{"formula": "DyRhSi", "sg": "I41md", "xc": "r2SCAN", "density [g/cm³]": 8.31, "DOS(EF) [per eV per atom]": 0.464}
{"formula": "monoclinic KB₂H₇", "sg": "No. 5", "xc": "PBE", "density [g/cm³]": 0.94, "signed distance to the hull of all other phases (positive above) [meV/atom]": 44, "cohesive energy per atom [eV/atom]": 3.17}
{"formula": "trigonal sodium calcium cobalt oxide (NaCa₂Co₃O₉)", "sg": "No. 165", "xc": "r2SCAN", "density [g/cm³]": 4.66, "signed distance to the hull of all other phases (positive above) [meV/atom]": 148, "cohesive energy per atom [eV/atom]": 4.64, "DOS(EF) [per eV per atom]": 0.53}
{"formula": "Mn2ReO7", "sg": "R-3m", "xc": "r2SCAN", "density [g/cm³]": 5.77, "cohesive energy per atom [eV/atom]": 5.24}
{"formula": "vacancy-ordered double perovskite cesium hexabromohafnate", "sg": "No. 225", "xc": "r2SCAN+rVV10", "density [g/cm³]": 4.92, "signed distance to the hull of all other phases (positive above) [meV/atom]": -103, "cohesive energy per atom [eV/atom]": 3.83}
{"formula": "hexagonal Ba-Sn compound BaSn₃", "sg": "No. 194", "xc": "r2SCAN", "density [g/cm³]": 6.34, "signed distance to the hull of all other phases (positive above) [meV/atom]": 27, "cohesive energy per atom [eV/atom]": 3.45, "DOS(EF) [per eV per atom]": 0.40}
{"formula": "rhombohedral yttrium scandium nitride (YScN₂)", "sg": "No. 166", "xc": "PBE", "density [g/cm³]": 5.13, "signed distance to the hull of all other phases (positive above) [meV/atom]": 54, "cohesive energy per atom [eV/atom]": 6.47}
{"formula": "trigonal RbB₂O₃F", "sg": "No. 143", "xc": "r2SCAN", "density [g/cm³]": 3.26, "cohesive energy per atom [eV/atom]": 5.92}
{"formula": "cubic manganese trifluoride", "sg": "No. 221", "xc": "r2SCAN", "density [g/cm³]": 3.32, "signed distance to the hull of all other phases (positive above) [meV/atom]": -99, "cohesive energy per atom [eV/atom]": 4.31, "experiment": "MnF3 (C2/c): cohesive energy 4.12 eV per atom (heats of formation); MnF3 (triclinic, distorted rhombohedral, P-1): density 3.66 g/cm³ (powder, X-ray diffraction)"}
{"formula": "tetragonal La₂RuSbSe", "sg": "No. 129", "xc": "PBE", "density [g/cm³]": 7.21, "cohesive energy per atom [eV/atom]": 5.30, "DOS(EF) [per eV per atom]": 0.44}
{"formula": "orthorhombic Li-Sc-Mg-Bi compound Li₄ScMgBi₃", "sg": "No. 20", "xc": "r2SCAN+rVV10", "density [g/cm³]": 5.24, "signed distance to the hull of all other phases (positive above) [meV/atom]": 36, "cohesive energy per atom [eV/atom]": 2.85}
{"formula": "cubic cesium potassium cobalt iodide (Cs₂KCoI₆)", "sg": "No. 225", "xc": "r2SCAN", "density [g/cm³]": 4.37, "signed distance to the hull of all other phases (positive above) [meV/atom]": 118, "cohesive energy per atom [eV/atom]": 2.52}
{"formula": "KV2O5", "sg": "Cc", "xc": "r2SCAN", "density [g/cm³]": 2.91, "signed distance to the hull of all other phases (positive above) [meV/atom]": 41, "cohesive energy per atom [eV/atom]": 5.60}
{"formula": "tetragonal holmium nickel silicide (HoNi₂Si₂)", "sg": "No. 139", "xc": "r2SCAN", "density [g/cm³]": 7.70, "signed distance to the hull of all other phases (positive above) [meV/atom]": -57, "DOS(EF) [per eV per atom]": 0.60}
{"formula": "monoclinic potassium scandium tin oxide (KScSnO₄)", "sg": "No. 6", "xc": "r2SCAN", "density [g/cm³]": 4.02, "signed distance to the hull of all other phases (positive above) [meV/atom]": 46, "cohesive energy per atom [eV/atom]": 5.31}
{"formula": "monoclinic cobalt indium chromium oxide (CoIn₂CrO₆)", "sg": "No. 14", "xc": "r2SCAN+U", "density [g/cm³]": 7.11, "signed distance to the hull of all other phases (positive above) [meV/atom]": 73}
{"formula": "Cs2LiCu3F12", "sg": "R-3m", "xc": "r2SCAN", "density [g/cm³]": 4.43, "signed distance to the hull of all other phases (positive above) [meV/atom]": -20, "cohesive energy per atom [eV/atom]": 3.62}
{"formula": "trigonal uranium rhenium carbide (URe₂C₂)", "sg": "No. 164", "xc": "r2SCAN", "density [g/cm³]": 16.78, "cohesive energy per atom [eV/atom]": 7.24, "DOS(EF) [per eV per atom]": 0.622}
{"formula": "Cs3Br", "sg": "Pm-3m", "case": "no spin", "xc": "r2SCAN+rVV10", "density [g/cm³]": 2.16, "cohesive energy per atom [eV/atom]": 1.86, "DOS(EF) [per eV per atom]": 0.699}
{"formula": "triclinic H₂IBrO₂", "sg": "No. 2", "xc": "r2SCAN+D4", "density [g/cm³]": 3.52}
{"formula": "orthorhombic magnesium iron chromium oxide (MgFeCrO₄)", "sg": "No. 74", "xc": "r2SCAN+U", "density [g/cm³]": 4.39, "signed distance to the hull of all other phases (positive above) [meV/atom]": 19}
{"formula": "monoclinic Gd₃O₂Cl₅", "sg": "No. 11", "xc": "r2SCAN+rVV10", "density [g/cm³]": 5.75, "signed distance to the hull of all other phases (positive above) [meV/atom]": 26, "cohesive energy per atom [eV/atom]": 5.64}
{"formula": "tetragonal cadmium manganite", "sg": "No. 88", "xc": "r2SCAN+U", "density [g/cm³]": 5.68, "experiment": "CdMn2O4 (I41/amd): density 5520 kg/m³"}
{"formula": "tetragonal Bi₂CdO₂Se₂", "sg": "No. 137", "xc": "r2SCAN+rVV10", "density [g/cm³]": 8.30, "signed distance to the hull of all other phases (positive above) [meV/atom]": 16, "cohesive energy per atom [eV/atom]": 3.49}